DFT results

AM05 run on In3P2As (space group C222), +0.5% uniaxial strain along [010] finished: calculated smallest direct gap = 0.156 eV
PBEsol run on HfTiN2 (space group P-6m2) finished: V/N = 10.4 Å^3/atom
PBEsol run on La2F3Br3 (space group P-6) finished: V/N = 21.3 Å^3/atom
r2SCAN run on ordered ZnS0.5Se0.5 (space group P3m1), (0001) biaxial strain, ε = +0.75% finished: V/N = 21.4 Å^3/atom